Computed values

compound & space group & theory & free-carrier plasma energy [eV] \\
\hline
Hf2Zr2C3Cl2 & P-3m1 & r²SCAN+rVV10, from the optical spectrum & 2.99 \\